Simulation summary

At the transition-state theory on RPBE//r2SCAN+rVV10 level, the reaction O-HfCl3* + H2O2 → O-HfCl2(OOH)* + HCl (co-reactant's ligand exchange; following O-H* + HfCl4 → O-HfCl3* + HCl; the grafted Hf is bonded to one O and one OH of the surface) on α-cristobalite SiO2(101) with 4.9 Q3 silanols (single Si-OH) per nm² (lateral cell area of 1.63 nm²) (remark: r2SCAN+rVV10 missed its lab check on barriers; the products lie above the transition state) shows a log10 of the rate constant of crossing the barrier in s⁻¹ (from the adsorbed state, 300 °C) of 6.8 and a log10 of the rate constant of crossing the barrier in s⁻¹ (from the adsorbed state, 400 °C) of 7.5.